Computed values

Cd3Li6As4 (R3m) | DFT (r2SCAN) | magnetization M: 0.0 Bohr magnetons per atom
CsRbAu2 (Pmmn) | DFT-PBE | formation energy from the elements: -0.3 eV/atom
PbSr2 (Pnma) | DFT (r2SCAN) | magnetization M: 0.0 Bohr magnetons per atom
Ba5HTe2F7 (P1) | r2SCAN+rVV10 | magnetization M: 0.0 Bohr magnetons per atom
LuCu5S4 (P2/c) | DFT-PBE | formation energy from the elements: -0.6 eV/atom
ZnInGaS4 (P3m1) | hybrid DFT (HSE06) | theoretical bandgap: 0.1 eV
yttrium fluoroselenide (YSeF) (P2_1/m) | r2SCANh | theoretical smallest direct gap: 3.17 eV | density ρ: 4.82 g/cm3 | energy relative to the most stable decomposition products: 12 meV/atom
LiAc2TaO6 (P21/c) | hybrid DFT (HSE06) | formation energy from the elements: -3.2 eV/atom
RbNi2AsP (P4/nmm) | DFT (r2SCAN) | G-modulus: 25 GPa | Young's modulus E: 63 GPa
Sn6Pt6Nb5 (Cm) | DFT-PBE | magnetization M: 0.0 Bohr magnetons per atom
InTiAg2 (I4/mmm) | DFT (r2SCAN) | largest atomic magnetic moment: 0.99 μB | magnetic polarization J: 0.00 T | abs((N_↑ − N_↓)/(N_↑ + N_↓)) at E_F: 0.0 % | FM stabilisation energy against the most favourable competing order: -70.9 meV per magnetic atom
Ba2LiNaF6 (P2_1/c) | DFT (r2SCAN) | ε_elec from r2SCAN: 2.39